Calculations on lanthanum-site cobalt in A-type La₂O₃ (charge -1, spin 3/2, about C3v symmetry, nucleus: Co with 4 O at 2.00 to 2.08 Å, part of the defect and with the most spin) with DD-PBE0 on HSE06 geometries (remark: not checked against measurements) yield a CQ(⁵⁹Co) of -92.1 MHz.